First-principles data

Compound; Symmetry; System; Method; Result
rhombohedral V₅Ga₂C₃; R3̄m; (011̄2) facet; r2SCAN; surface energy 2.05 J/m²
rhombohedral Y₃ScO₆; R3̄; -; r2SCAN; volume 14.1 Å³ per atom